Crystal & Space group & System & Theory & Result \\
\hline
Fe8RuSe15 & R3 & - & DFT-r2SCAN & formation energy -0.1 eV atom⁻¹ \\
HfZr2N4 & Cmcm & N interstitial & DFT-r2SCAN & binding energy (BE) of one additional N atom -2.10 eV; change in cell volume induced by one extra nitrogen atom 13.6 Å3; M_tot(host cell + one N atom) − M_tot(host cell) 1 Bohr magnetons \\
La7RhTi8Sb8O48(0001) surface & P312 & - & DFT-r2SCAN & E_surf 1.2 J m⁻² \\
BiInSeS2 & Pnma & - & DFT-HSE06 & calculated direct band gap 2.28 eV; calculated band gap with SOC 1.80 eV; ρ 5.96 g/cm³; decomposition energy ΔEd (compound minus competing phases) 15 meV atom⁻¹ \\